Hf4Pt2NiPdGe4 (Cm) | HSE06 hybrid DFT | energy of mixing from Hf2PtNiGe2 and Hf2PtPdGe2 in the R3m structure: 1.841 meV/atom